Computed values

Formula  Case  Theory  Remark  Result
Ru diffusion along the Σ9 (114)[1-10] symmetric tilt grain boundary in bcc Mo  -  RPBE  the same calculation in r2SCAN missed its lab check  ΔE$_{sub}$ of Ru relative to the most stable Ru state there 0.00 eV; E(Ru_Mo + V_Mo pair) − E(most stable Ru state there) 1.48 eV; E(Ru interstitial or interstitialcy) − E(most stable Ru state there) 0.85 eV
Ru diffusion along the coincidence interface of Cu(111) with Si-terminated 3C-SiC(111)  matched at 13:9 surface cells, rotated by 13.9°, SiC strained by -1.4% and -1.4%  PBEsol  the same calculation in r2SCAN missed its lab check; an idealized interface  ΔE$_{sub}$ of Ru relative to the most stable Ru state there 0.00 eV